Calculated properties

formula & symmetry & theory & result \\
\hline
C22H32N2NiO10 & P1 & r2SCAN+rVV10 & N 2p PDOS per atom integrated over occupied states 3.3; band center ε_2p − E$_{VBM}$ of occupied N states -5.17 eV; H 1s PDOS per atom integrated over occupied states 0.6; band center ε_1s − E$_{VBM}$ of occupied H states -6.09 eV; Ni 3d PDOS per atom integrated over occupied states 8.3; band center ε_3d − E$_{VBM}$ of occupied Ni states -1.62 eV \\
V-Zn-Ga compound V$_6$ZnGa$_2$ & No. 2 & DFT-r2SCAN & V 3d PDOS per atom integrated over occupied states 4.0; occupied V 3d band centre relative to E$_F$ -1.52 eV; Zn 3d PDOS per atom integrated over occupied states 9.9; occupied Zn 3d band centre relative to E$_F$ -7.20 eV; Ga 4s PDOS per atom integrated over occupied states 1.1; occupied Ga 4s band centre relative to E$_F$ -7.26 eV \\
Mg-Ag-Sn compound Mg$_2$Ag$_5$Sn$_2$ & No. 38 & DFT-r2SCAN & Ag 4d PDOS per atom integrated over occupied states 9.8; occupied Ag 4d band centre relative to E$_F$ -5.37 eV; Sn 5s PDOS per atom integrated over occupied states 1.7; occupied Sn 5s band centre relative to E$_F$ -7.48 eV; Sn 5p PDOS per atom integrated over occupied states 3.5; occupied Sn 5p band centre relative to E$_F$ -3.10 eV \\
TiTaPd6 & P4/mmm & DFT-r2SCAN & Ti 3d PDOS per atom integrated over occupied states 2.7; occupied Ti 3d band centre relative to E$_F$ -2.69 eV; Ta 5d PDOS per atom integrated over occupied states 3.7; occupied Ta 5d band centre relative to E$_F$ -3.96 eV; Pd 4d PDOS per atom integrated over occupied states 9.2; occupied Pd 4d band centre relative to E$_F$ -4.05 eV \\
Rh5GaAl2 & Pbam & DFT-r2SCAN & Al 3p PDOS per atom integrated over occupied states 2.0; occupied Al 3p band centre relative to E$_F$ -3.94 eV \\
magnesium palladium antimonide (MgPd$_3$Sb$_2$) & No. 12 & DFT-r2SCAN & Pd 4d PDOS per atom integrated over occupied states 9.4; occupied Pd 4d band centre relative to E$_F$ -3.40 eV; Sb 5s PDOS per atom integrated over occupied states 1.7; occupied Sb 5s band centre relative to E$_F$ -9.91 eV; Sb 5p PDOS per atom integrated over occupied states 3.5; occupied Sb 5p band centre relative to E$_F$ -3.93 eV \\
ordered Ni$_3$As$_{0.5}$P$_{0.5}$ & No. 38 & DFT-r2SCAN & Ni 3d PDOS per atom integrated over occupied states 8.9; occupied Ni 3d band centre relative to E$_F$ -2.11 eV; As 4s PDOS per atom integrated over occupied states 1.6; occupied As 4s band centre relative to E$_F$ -12.91 eV; As 4p PDOS per atom integrated over occupied states 3.8; occupied As 4p band centre relative to E$_F$ -5.70 eV \\
Fr$_2$RuO$_2$F$_4$ & No. 12 & DFT-r2SCAN & Ru 4d PDOS per atom integrated over occupied states 5.4; band center ε_4d − E$_{VBM}$ of occupied Ru states -4.39 eV; O 2p PDOS per atom integrated over occupied states 4.6; band center ε_2p − E$_{VBM}$ of occupied O states -2.92 eV; F 2p PDOS per atom integrated over occupied states 5.6; band center ε_2p − E$_{VBM}$ of occupied F states -3.27 eV \\
YPd5Ga2 & Immm & DFT-r2SCAN & Y 4d PDOS per atom integrated over occupied states 1.7; occupied Y 4d band centre relative to E$_F$ -2.58 eV; Pd 4d PDOS per atom integrated over occupied states 9.3; occupied Pd 4d band centre relative to E$_F$ -3.14 eV; Ga 4s PDOS per atom integrated over occupied states 1.2; occupied Ga 4s band centre relative to E$_F$ -6.87 eV \\
Sc-Zr-Al compound Sc$_2$ZrAl$_5$ & No. 139 & DFT-r2SCAN & Sc 3d PDOS per atom integrated over occupied states 2.0; occupied Sc 3d band centre relative to E$_F$ -1.60 eV; Zr 4d PDOS per atom integrated over occupied states 3.5; occupied Zr 4d band centre relative to E$_F$ -2.38 eV; Al 3p PDOS per atom integrated over occupied states 2.2; occupied Al 3p band centre relative to E$_F$ -3.24 eV \\
Mg2Rh2Al & P4/mbm & DFT-r2SCAN & Rh 4d PDOS per atom integrated over occupied states 8.7; occupied Rh 4d band centre relative to E$_F$ -2.69 eV; Al 3p PDOS per atom integrated over occupied states 2.4; occupied Al 3p band centre relative to E$_F$ -3.38 eV \\
Pb$_3$(AsO$_4$)$_2$ & No. 166 & DFT-r2SCAN & As 4p PDOS per atom integrated over occupied states 1.2; band center ε_4p − E$_{VBM}$ of occupied As states -4.69 eV; O 2p PDOS per atom integrated over occupied states 5.0; band center ε_2p − E$_{VBM}$ of occupied O states -2.45 eV \\